In the lab, CdO (Fm-3m) shows a bulk modulus of 148 GPa (monteponite, isothermal). Calculations on monteponite (CdO) with PBE+D3 yield a bulk modulus of 125 GPa.

Calculations on rhombohedral Al2TeSe [R3m] with PBE+D3(BJ) yield a bulk modulus of 28 GPa.